Computed values

α-aluminium oxide (No. 167), F dopant on an O site complexed with a Hf dopant on an Al site, charge -1, spin 1/2, about C1 symmetry, nucleus: O with 4 Al at 1.86 to 1.98 Å, 3.28 Å from the atom with the most spin by r2SCAN on HSE06 geometries → quadrupole coupling eQVzz/h of ¹⁷O 2.36 MHz, net spin on the atom (in its Voronoi cell) 0.015 electrons
hafnium dioxide (No. 29), Al dopant on a Hf site complexed with a N dopant on an O site, charge +1, spin 1/2, on the O site with 3 Hf at a mean 2.10 Å, about C1 symmetry, nucleus: O with 1 Al at 1.93 Å and 2 Hf at 2.05 to 2.12 Å, 2.67 Å from the atom with the most spin by r2SCAN on HSE06 geometries (remark: the electron may be partly the host's own) → quadrupole coupling eQVzz/h of ¹⁷O 1.78 MHz, net spin on the atom (in its Voronoi cell) 0.020 electrons
monoclinic zirconium oxide, Ga dopant on a Zr site complexed with a Ga dopant on a Zr site, charge -1, spin 1/2, about C1 symmetry, nucleus: O with 1 Ga at 1.91 Å and 2 Zr at 2.10 to 2.13 Å, 2.77 Å from the atom with the most spin by r2SCAN on HSE06 geometries (remark: this charge is never the stable one) → quadrupole coupling eQVzz/h of ¹⁷O -3.29 MHz, net spin on the atom (in its Voronoi cell) 0.019 electrons